DFT results

Task: estimate the transition-state theory with Eckart tunneling on PBE0-D3(BJ)//ωB97X-D3(BJ) result for the gas-phase protolysis Ir(acac)(CO)2 + HCOOH → Ir(HCOO)(CO)2 + Hacac (Hacac: acetylacetone (enol), acac: acetylacetonate) (remark: the same calculation in ωB97M-V missed its lab check on rates; a lower saddle may exist).
Answer: common logarithm of the high-pressure limiting rate coefficient in cm³ molecule⁻¹ s⁻¹ at 100 °C -18.7, common logarithm of the high-pressure limiting rate coefficient in cm³ molecule⁻¹ s⁻¹ at 200 °C -17.8, common logarithm of the high-pressure limiting rate coefficient in cm³ molecule⁻¹ s⁻¹ at 300 °C -17.2 and common logarithm of the high-pressure limiting rate coefficient in cm³ molecule⁻¹ s⁻¹ at 400 °C -16.7

Q: What does DFT (r2SCAN) give for an O atom (bonded to 1 In, 1 Ga and 2 Zn at 1.84 to 2.28 Å) in low-density non-crystalline InGaZnO$_4$ (mass density 5.53 g/cm³) (no defects, quench #8) (remark: such values missed their lab check; a learned potential made the glass)?
A: The ¹⁷O quadrupole coupling C_Q (eQV_zz/h) is -2.73 MHz and the electric field gradient asymmetry parameter is 0.67.

Q: What does LAK on r2SCAN geometries give for an H atom (neighbours Zn at 1.66 Å (which has 3 O), Zn at 1.73 Å (3 O); nearest O at 2.52 and 2.53 Å) at interstitial H (charge 0; as H on metal; nearest metals Zn at 1.7 Å, Zn at 1.7 Å, Zn at 2.8 Å, Zn at 3.0 Å and Zn at 3.1 Å) in amorphous In-Ga-Zn oxide (In:Ga:Zn = 1:3:6) (remark: a learned potential made the glass; the structure isn't a minimum in HSE06; this form is never the stable one in HSE06)?
A: The atomic s spin population ρ$_s$ in the PAW sphere is 0.108 electrons.

Task: estimate the PBE0-D3(BJ)//ωB97X-D3(BJ) result for the gas-phase ion-pair formation e⁻ + SnH2(py) → SnH(py)⁺ + H⁻ + e⁻ (py: pyridine) (remark: not checked against measurements).
Answer: thermochemical reaction threshold ΔE(0 K) 7.71 eV

Task: estimate the ωB97M-V without VV10//ωB97X-D3(BJ) result for gaseous Si(SH)2 (name: bis(sulfanyl)silicon) (remark: not checked against measurements).
Answer: isotropic static electronic polarizability 11.3 Å³

Task: estimate the r2SCAN ΔSCF on r2SCAN+rVV10 geometries result for a Hf atom (in Cl3Hf; bonded to 3 Cl, and to O of the surface) of the adsorbed product of the step O-H* + HfCl4 → O-HfCl3* + HCl on dried a-SiO$_2$ with strained, exposed Si atoms and 1.4 free OH groups per nm² (surface concentration Γ = 0.69 nm⁻²) (remark: its lab check passed, but had no case like this; one small patch, and a learned potential made the glass; the surface is metastable, as it has a lower form; its calibration, in a metal, may not carry over; the product may have lower forms; less sure for a transition metal in a compound).
Answer: binding energy E$_b$ of the hafnium 4f7/2 level with respect to the vacuum level of the surface without adsorbates (calibrated to one measured line) 23.37 eV

Q: What does rev-vdW-DF2 give for a 6-atom Ir cluster on bare α-MoO3(010) (lowest form found, unreacted with the surface) (remark: the same calculation in r2SCAN+rVV10 missed its lab check)?
A: The cluster binding energy per atom vs. separated adatoms on the surface (positive = bound) is 0.80 eV, the energy to remove one atom from the cluster as an isolated adatom is 1.04 eV, the excess energy per atom relative to the bulk metal is 2.36 eV, the cluster binding energy per atom with respect to atoms in vacuum (> 0 if bound) is 5.35 eV and the E$_{frag}$ (3 + 3 atoms, fragments adsorbed) is 1.98 eV.

Task: estimate the harmonic transition-state theory on RPBE//rev-vdW-DF2 result for the reaction Al(C2H5)(Cp)* → Al(C2H5)* + (Cp)* on Al-terminated RuAl(100) (remark: the barrier may be too low, as DFT didn't follow the whole path).
Answer: log10 of the rate constant of the forward reaction in s⁻¹ at 200 °C 4.4, log10 of the rate constant of the forward reaction in s⁻¹ at 300 °C 6.0, log10 of the rate constant of the forward reaction in s⁻¹ at 400 °C 7.1 and log10 of the backward rate constant in site⁻¹ s⁻¹ at 300 °C and unit coverages 4.9

Q: What does r2SCAN+rVV10 give for polar orthorhombic (Pca21) Hf$_{0.5}$Zr$_{0.5}$O$_2$ with Sr on 3.12% of the cation sites and compensating vacancies on 1.56% of the O sites (one Zr$_{16}$Hf$_{15}$SrO$_{63}$ quasi-random supercell as a single-domain (111) film, equibiaxial strain of +1%, Voigt axes set with 1 on the long axis and 3 on the polarization vector counted from the fluorite structure) (remark: not checked against measurements)?
A: The d$_{33}$,eff of a clamped film along the film normal is -1.99 pm/V.

Q: What does optB88-vdW//rev-vdW-DF2 give for CH$_3$C/Rh(211) (lateral cell area: 1.07 nm²) (remark: a forced packing, past saturation)?
A: The adsorbate formation energy averaged over the layer, 12.2 nm⁻², with chemical potentials set by CH$_4$(g) and H$_2$(g) is 2.15 eV.

Q: What does hybrid DFT (HSE06) give for an O vacancy near the interface of Al$_2$O$_3$ on cation-terminated In$_{0.5}$Ga$_{0.5}$As(001) (4.5 Å into the amorphous Al2O3 from interface 2, the lower cation-terminated (001) face of In0.5Ga0.5As against Al2O3, at a site bonded to 3 Al) (remark: one site in one model; one charge is only metastable; this method missed its lab check; includes rebonding)?
A: The trap energy E$_T$ − E$_v$ in In$_{0.5}$Ga$_{0.5}$As band-edge reference, vertical transition 0 → +1 is 0.04 eV, the E$_{relax}$ after vertical transition (0 → +1) is 1.93 eV and the offset ΔQ of the potential energy minima in the configuration coordinate diagram, +1/0 is 6.3 amu^½ Å.

Task: estimate the DFT (r2SCAN) result for an O atom (bonded to 2 In and 2 Zn; 3.89 Å from the defect) at interstitial H (charge +1; as a hydroxyl; nearest metals Zn at 2.5 Å, Zn at 2.6 Å, Zn at 2.6 Å, Zn at 2.7 Å and Zn at 2.7 Å) in In-Zn-O in the amorphous phase (In:Zn at. ratio 1:1) (remark: such values missed their lab check; a learned potential made the glass; the structure isn't a minimum in HSE06; includes a lasting rearrangement of the glass).
Answer: ¹⁷O quadrupole coupling C_Q (eQV_zz/h) 1.74 MHz and electric field gradient asymmetry parameter 0.58

Q: What does transition-state theory on HSE06-D3(BJ)//r2SCAN+rVV10 give for the reaction O-H* + Ru(EtCp)(NC4H4) → O-Ru(EtCp)* + pyrrole (Ru(EtCp)(NC4H4) = (ethylcyclopentadienyl)(pyrrolyl)ruthenium) on hydroxylated monoclinic ZrO$_2$(-111) facet bearing 4.5 bridging OH groups per square nanometer (in-plane cell area 1.33 nm², pressure of the gas 10 Pa) (remark: r2SCAN+rVV10 missed its lab check on sticking probabilities; a higher saddle may lie on the way; a lower path may exist)?
A: The log10 of the net rate per site in s⁻¹ at 150 °C, ignoring competing reactions is -3.9, the log10 of the net rate per site in s⁻¹ at 250 °C, ignoring competing reactions is -0.5, the log10 of the net rate per site in s⁻¹ at 350 °C, ignoring competing reactions is 1.2 and the log10 of the net rate per site in s⁻¹ at 450 °C, ignoring competing reactions is 1.1.

Q: What does r2SCAN+rVV10 give for the reaction MoO2Cl2 → MoO2Cl* + Cl* at a full inhibitor layer of bis(dimethylamino)dimethylsilane (bound by SiMe2(NMe2)2 → SiC6H17N2* + ½ H2; 1.9 per nm²) on clean Ru(0001) surface (slab cell with a surface area of 1.57 nm²) (remark: not checked against measurements; the inhibitors move aside, over an unknown barrier)?
A: The final-state energy with products adsorbed, relative to reactants at infinite separation is -2.94 eV.

Task: estimate the DFT (LDA) result for P42/nmc-phase ZrO$_2$ whose cation sites are 6.25% Lu and whose O sites are 1.56% vacant, the vacancies compensating the dopant (0% biaxial strain relative to the polar phase's (111) plane, lowest-energy orientation for this phase, one Zr$_{30}$Lu$_2$O$_{63}$ SQS cell) (remark: not checked against measurements).
Answer: short lattice constant of the pseudocubic cell 5.040 Å, intermediate axis length of the pseudocubic unit cell 5.049 Å and longest pseudocubic axis 5.120 Å

Task: estimate the DFT (r2SCAN) result for a freestanding (111) thin film (t = 0.62 nm) of NiSi$_2$ [Fm-3m, cubic] (6-atomic-layer slab, both surfaces Si-terminated, unrelaxed spacing of 0.78 Å to the subsurface Ni layer, T = 300 K, transport along [1-21]) (remark: not checked against measurements; a slightly lower magnetic state may exist).
Answer: ballistic conductance normalised to width 4.95 G₀/nm, ballistic conductance per unit area 0.617 ×10¹⁵ S/m², (G$_{bal}$/A)/(G$_{bal}$/A)_bulk 1.08 and electrical conductivity normalized to the bulk value for the same constant relaxation time 1.02

Task: estimate the RPBE//rev-vdW-DF2 result for IrCp(CO)2 adsorbed on Ir(111) (remark: the same calculation in rev-vdW-DF2 missed its lab check on binding energies).
Answer: Gibbs adsorption energy within the harmonic approximation at 200 °C and 10 Pa 0.11 eV, Gibbs adsorption energy within the harmonic approximation at 300 °C and 10 Pa 0.42 eV and Gibbs adsorption energy within the harmonic approximation at 400 °C and 10 Pa 0.73 eV

Task: estimate the B3LYP-D4/C-PCM result for the second intermediate in the aqueous cleavage of the Si-Si bond of Si(OH)-Si under the dimer of a nine-atom cage cut from Si(100) and capped with H (a cluster model of silicon) by HF (3 further explicit waters, etchant at 1 mol/L, associative path; at this point: with the bond broken and a new group on the center).
Answer: Si(central)–Si(leaving) bond length 3.962 Å, d(Si–F) of the new bond 1.637 Å and entering group–reaction centre–leaving group bond angle 152 °

Q: What does HSE06 on r2SCAN+rVV10 geometries give for polar o-HfO$_2$ with 25% of the cations replaced by Ti (fully relaxed, one Hf$_{24}$Ti$_8$O$_{64}$ SQS, uniform switching through the tetragonal P4_2/nmc structure) (remark: not checked against measurements; the tetragonal structure is no minimum here, so the path may pass by others)?
A: The activation barrier for ferroelectric switching is 32.6 meV per formula unit.

Q: What does RPBE//rev-vdW-DF2 give for the reaction OH* → H* + O* on Si-terminated MnP-type RhSi(011) (axes b < a < c) (remark: not checked against measurements)?
A: The surface reaction energy ΔE, each adsorbate in its own cell is 1.16 eV.

Task: estimate the RPBE//rev-vdW-DF2 result for adsorbed SiCl$_2$I$_2$ on Ni/Si-terminated NiSi(111) (remark: the same calculation in rev-vdW-DF2 missed its lab check).
Answer: binding energy to the surface (negative if bound) 0.27 eV and reaction energy of formation from gaseous HCl, SiH$_4$, HI and H$_2$ -2.23 eV

Q: What does ωB97M-V//ωB97X-D3(BJ) give for the gas-phase oxidative addition CoCl2 + HCl → CoHCl3 (remark: spin-contaminated)?
A: The Eckart tunneling factor at the highest transition state (100 °C, doublet path) is 1, the Eckart tunneling factor at the highest transition state (200 °C, doublet path) is 1, the Eckart tunneling factor at the highest transition state (300 °C, doublet path) is 1 and the Eckart tunneling factor at the highest transition state (400 °C, doublet path) is 1.

Q: What does transition-state theory on HSE06-D3(BJ)//r2SCAN+rVV10 give for the reaction N-WF5* + NH3 → N-WF4(NH2)* + HF (co-reactant's ligand exchange; following N-H* + WF6 → N-WF5* + HF; the grafted W is bonded to one N of the surface; one surface proton has also moved) on β-Si$_3$N$_4$(0001) surface with 6.0 NH$_2$/nm² and 6.0 NH/nm² (lateral cell area of 1.50 nm²) (remark: r2SCAN+rVV10 missed its lab check on barriers; the products lie above the transition state)?
A: The log10(rate/s⁻¹) per free site from the gas at 1 Torr, 100 °C is -5.2, the log10(rate/s⁻¹) per free site from the gas at 1 Torr, 200 °C is -4.0, the log10(rate/s⁻¹) per free site from the gas at 1 Torr, 300 °C is -3.1, the log10(rate/s⁻¹) per free site from the gas at 1 Torr, 400 °C is -2.5, the log10 of the rate constant in s⁻¹ from the adsorbed state at 100 °C is 0.0 and the log10 of the rate constant in s⁻¹ from the adsorbed state at 200 °C is 2.2.

Q: What does PBEsol ΔSCF on r2SCAN+rVV10 geometries give for a C atom (bonded to 3 H and Ga, and to Ti of the surface; one of 2 alike) of intact adsorbed GaMe3 on clean C54-TiSi$_2$(001) (surface concentration Γ = 0.64 nm⁻²) (remark: its lab check passed, but had no case like this; the thin slab distorts; the surface is metastable, as it has a lower form; at best metastable, as a reacted form is lower)?
A: The E$_B$(C 1s) (E$_F$ = 0, calibrated to one experimental line) is 284.06 eV.